DFT results

When a surface Al atom (bonded to 3 N, and to Co of the adsorbate; 0.1 Å above the adsorbate-free surface's top heavy atom) beside reacted dicobalt hexacarbonyl tert-butylacetylene (rearranged) on bare AlN(10-10) (coverage 0.59 per nm²) is calculated with r²SCAN on r²SCAN+rVV10 geometries (remark: other products may be lower), the ground-state Bader charge of Al is 2.33 e and the Bader charge on core-ionised Al, counting the hole's positive charge is 2.20 e.

When an Al atom (in CH3AlCl; bonded to C and Cl, and to 2 Cl of the surface) of reacted AlMe2Cl (split into CH3AlCl2 (with Cl from the slab, on Cl) and CH3 (on Si)) on SiO2(101) (α-cristobalite, 4.9 Cl nm⁻²) (surface concentration Γ = 0.61 nm⁻²) is calculated with r²SCAN on r²SCAN+rVV10 geometries (remark: other products may be lower), the ground-state Bader charge of Al is 2.32 e, the Bader charge on core-ionised Al, counting the hole's positive charge is 2.40 e and the ΔN_Bader of the adsorbate (core-hole state minus ground state, overestimates charge transfer) is 0.38.

When an added Al atom (bonded to 1 O at 1.84 Å and 4 N at 2.03 to 2.12 Å; 0.4 Å outside the electrode's outer plane) at Al on Ti's site (0.4 Å outside the electrode's outer plane) in a stack of monoclinic HfO2(010) sandwiched between TiN(001) electrodes is calculated with DFT (r2SCAN) (remark: one small model of the interface; the stack has a lower, rebuilt form), the ground-state Bader charge of Al is 2.54 e.

We ran DFT (r2SCAN) on a pair made of the Al vacancy and a Ca-on-Al substitution (V_{Al}–Ca_{Al}) in corundum (Al2O3) (q = -2) and found that its Al Bader charge (one atom, 0.9 Å from the defect center) is 2.51 e, its O Bader charge (one atom, 1.1 Å from the defect center) is -1.63 e, its O Bader charge (one atom, 1.9 Å from the defect center) is -1.67 e, its O Bader charge (one atom, 2.1 Å from the defect center) is -1.67 e, its O Bader charge (one atom, 2.2 Å from the defect center) is -1.67 e and its O Bader charge (one atom, 2.4 Å from the defect center) is -1.67 e.